formula  space group  method  volume [Å³ per atom]
Al16InCu8Ag7S32  Cm  r2SCANh  20